| compound | symmetry | system | functional | remark | result |
|---|---|---|---|---|---|
| As3S2SbSc6 | P-1 | neutral N interstitial defect (N(i)), pure-element reservoirs, 36-atom supercell | HSE06 hybrid DFT | doubtful: it includes the strain energy of another functional's geometry | formation enthalpy 0.7 eV |
| Sr5Se4Te | I4/m | (001) surface, 6.3 Å film | r²SCAN+D3(BJ) | - | E_vac − E_CBM 2.0 eV |
| NiPt3S8 | R-3m | - | HSE06+D3 | - | lattice parameter a 6.923 angstrom; c 16.63 angstrom; theoretical density 6.497 g/cm^3; mean nearest-neighbour distance 2.303 angstrom; mean bond length at the Pt site for 6-fold coordination 2.362 angstrom |
| AuBa2Ca | R3m | - | PET-MAD-S 1.6 (machine-learned potential) | - | lowest zone-centre optic mode frequency (negative when imaginary) 29.45 1/cm |